[transition-state theory on r2SCAN+rVV10 (no better than guessing on published processes)] pristine Mo(110) compared with an amorphous Si3N4 surface carrying 4.3 NH2 and 4.3 NH groups per nm², initial uptake of MoCl5 after the inhibitor bis(dimethylamino)dimethylsilane (100 Pa; a full layer wherever it stays), P_prec = 10 Pa (remark: this method missed its lab check on sticking probabilities; first steps on ideal surfaces, not a film's selectivity; one patch of a glass that a learned potential made; the slab has a lower form; this approach missed its lab check on selectivity; uptake on Mo(110) is rough; uptake on Si3N4 may be too high): log10 of the uptake rate on Mo(110) over that on Si3N4 (250 °C) = 0.0, log10 of the uptake rate on Mo(110) over that on Si3N4 (400 °C) = 0.1, log10 of the uptake rate on Mo(110) over that on Si3N4 (550 °C) = 0.5